Calculated properties

Calculations on boron arsenide (F-43m) (pure shear stress on the (001) plane in the [100] direction) with r²SCAN (remark: on a coarse k-mesh that may miss the band edges) yield an E_g at the highest stress reached with r2SCAN of 0.00 eV.

With HSE06 on r2SCAN geometries, we obtain for tin dioxide (P42/mnm) (rutile-type lattice, shear plane (001), shear direction [010], with relaxation of all other stresses) (remark: on a coarse k-mesh that may miss the band edges) an E_g at the highest stress reached with r2SCAN of 1.69 eV.

With r²SCAN, we obtain for SiO2 (P41212) (α-cristobalite structure, in tension along [100], other stresses relaxed) (remark: on a k-mesh that may miss the band edges) a calculated bandgap under a tensile strain of 15% of 5.52 eV, a calculated bandgap under a tensile strain of 17.5% of 5.20 eV, a calculated bandgap under a tensile strain of 20% of 4.84 eV, a calculated bandgap under a tensile strain of 22.5% of 4.45 eV, a calculated bandgap under a tensile strain of 25% of 4.04 eV and a calculated bandgap under a tensile strain of 27.5% of 3.61 eV.